Calculations on the amorphous phase of Ni30Al45C25 (melt-quenched) with r2SCAN on PBEsol geometries (remark: some light atoms bonded to each other; not fully relaxed; a learned potential made the glass) yield an approximate fractional Ni character of the projected DOS at ε_F of 74 %, an approximate fractional Al character of the projected DOS at ε_F of 13 % and an approximate fractional C character of the projected DOS at ε_F of 13 %. Calculations on randomly placed Mg atoms on Mo sites in Mo [Im-3m] (6.0 per 100 lattice sites) with r2SCAN on PBEsol geometries yield an approximate percentage of the projected density of states at E_F on Mo atoms of 100 % and an approximate percentage of the projected density of states at E_F on Mg atoms of 0.0 %.